Computed values

With MACE-MPA-0 (machine-learned potential), we obtain for Ba2TaOsO6 (space group P4/mmm, No. 123) a K0 of 168 GPa.

Calculations on Sn2CdSeTe2 (space group P3m1, No. 156) (using the Sn2GeSeTe2 cell parameters) with PBEsol yield a K0 of 54 GPa.

With PBE, we obtain for B2 ScAg (space group Pm-3m) a K0 of 81 GPa.

With PET-OMat-S (machine-learned potential), we obtain for HfSi5N8 (space group I-4, No. 82) (remark: doubtful: the cell is unstable against strain in DFT) a K0 of 220 GPa.

With PW91, we obtain for RuNiAl2 (space group P4/mmm, No. 123) a K0 of 184 GPa.

Calculations on wurtzite ZnSe with PBE yield a K0 of 57 GPa. As measured, ZnSe (cubic ZnS type, F-43m) has a bulk modulus of 60 GPa (mean cation polyhedral modulus, equals crystal's by symmetry).

With PET-OMAD-S (machine-learned potential), we obtain for cubic NiAs2 a K0 of 122 GPa.

With LDA, we obtain for CuAu-ordered AgInSe2 a K0 of 61 GPa. In the lab, AgInSe2 (chalcopyrite, I-42d) shows a bulk modulus of 42 GPa.